Simulation summary

Pd3Au3Al (Cmmm) by DFT-r2SCAN -> mean Bader effective charge QB of Pd -0.42 e, mean Bader effective charge QB of Au -0.25 e, mean Bader effective charge QB of Al 2.00 e
Sc2Pd3Zn4 (C2/m) by DFT-r2SCAN -> mean Bader effective charge QB of Sc 1.57 e, mean Bader effective charge QB of Pd -0.92 e, mean Bader effective charge QB of Zn -0.10 e
Ta3AsSe3 (P63/m) by DFT-r2SCAN -> mean Bader effective charge QB of Ta 1.32 e, mean Bader effective charge QB of As -1.29 e, mean Bader effective charge QB of Se -0.89 e
USiAsO (Pmmn) by DFT-r2SCAN -> mean Bader effective charge QB of U 2.15 e, mean Bader effective charge QB of Si 0.30 e, mean Bader effective charge QB of As -1.17 e, mean Bader effective charge QB of O -1.29 e
SrZn2Ga (Amm2) by DFT-r2SCAN -> mean Bader effective charge QB of Sr 1.34 e, mean Bader effective charge QB of Zn -0.40 e, mean Bader effective charge QB of Ga -0.54 e
C18H30O24Zn3 (C2) by r2SCAN+rVV10 -> mean Bader effective charge QB of Zn 1.45 e, mean Bader effective charge QB of H 0.53 e, mean Bader effective charge QB of C 0.56 e, mean Bader effective charge QB of O -1.26 e
RbAgSe3 (C2/c) by r2SCAN+rVV10 -> mean Bader effective charge QB of Rb 0.82 e, mean Bader effective charge QB of Ag 0.25 e, mean Bader effective charge QB of Se -0.36 e
MgRu2O6 (P42/mnm) by DFT-r2SCAN -> mean Bader effective charge QB of Mg 1.77 e, mean Bader effective charge QB of Ru 2.17 e, mean Bader effective charge QB of O -1.02 e
Ag3B5O9 (P212121) by DFT-r2SCAN -> mean Bader effective charge QB of Ag 0.67 e, mean Bader effective charge QB of B 2.44 e, mean Bader effective charge QB of O -1.58 e
SrMgRh4 (F-43m) by DFT-r2SCAN -> mean Bader effective charge QB of Sr 1.27 e, mean Bader effective charge QB of Mg 1.59 e, mean Bader effective charge QB of Rh -0.71 e
Eu(OH)2·H2O (P21/m) by DFT-r2SCAN -> mean Bader effective charge QB of Eu 1.65 e, mean Bader effective charge QB of O -1.31 e, mean Bader effective charge QB of H 0.57 e
KNbV2O8 (Pnma) by DFT-r2SCAN -> mean Bader effective charge QB of K 0.91 e, mean Bader effective charge QB of Nb 2.96 e, mean Bader effective charge QB of V 2.28 e, mean Bader effective charge QB of O -1.05 e
BaCu2GeS4 (I-42m) by DFT-r2SCAN -> mean Bader effective charge QB of Ba 1.49 e, mean Bader effective charge QB of Cu 0.51 e, mean Bader effective charge QB of Ge 1.40 e, mean Bader effective charge QB of S -0.98 e
MgV2Rh9 (P4/mmm) by DFT-r2SCAN -> mean Bader effective charge QB of Mg 1.61 e, mean Bader effective charge QB of V 1.31 e, mean Bader effective charge QB of Rh -0.47 e
Mn2CoPt8 (C2/m) by DFT-r2SCAN -> mean Bader effective charge QB of Mn 1.05 e, mean Bader effective charge QB of Co 0.75 e, mean Bader effective charge QB of Pt -0.36 e
CaLa2MgCo (P4/mmm) by DFT-r2SCAN -> mean Bader effective charge QB of Ca 0.92 e, mean Bader effective charge QB of La 0.57 e, mean Bader effective charge QB of Mg 0.72 e, mean Bader effective charge QB of Co -2.60 e
CaPtAu (Imma) by DFT-r2SCAN -> mean Bader effective charge QB of Ca 1.42 e, mean Bader effective charge QB of Pt -0.82 e, mean Bader effective charge QB of Au -0.60 e
SrCaRhGa (R3m) by r2SCAN+rVV10 -> mean Bader effective charge QB of Sr 1.08 e, mean Bader effective charge QB of Ca 0.91 e, mean Bader effective charge QB of Rh -1.68 e, mean Bader effective charge QB of Ga -0.31 e
CaCuSn2 (Immm) by DFT-r2SCAN -> mean Bader effective charge QB of Ca 1.39 e, mean Bader effective charge QB of Cu -0.47 e, mean Bader effective charge QB of Sn -0.46 e
Ni15Zn4Ga (P4/mmm) by DFT-r2SCAN -> mean Bader effective charge QB of Ni -0.12 e, mean Bader effective charge QB of Zn 0.32 e, mean Bader effective charge QB of Ga 0.46 e
Sc3InS6 (R3) by DFT-r2SCAN -> mean Bader effective charge QB of Sc 1.90 e, mean Bader effective charge QB of In 1.47 e, mean Bader effective charge QB of S -1.19 e
Sr3Gd4O9 (R3) by DFT-r2SCAN -> mean Bader effective charge QB of Sr 1.58 e, mean Bader effective charge QB of Gd 2.07 e, mean Bader effective charge QB of O -1.45 e
BaRhPd2Ga4 (R-3m) by DFT-r2SCAN -> mean Bader effective charge QB of Ba 1.20 e, mean Bader effective charge QB of Rh -0.66 e, mean Bader effective charge QB of Pd -0.77 e, mean Bader effective charge QB of Ga 0.25 e
La3NiPt3 (Imm2) by DFT-r2SCAN -> mean Bader effective charge QB of La 1.53 e, mean Bader effective charge QB of Ni -0.39 e, mean Bader effective charge QB of Pt -1.40 e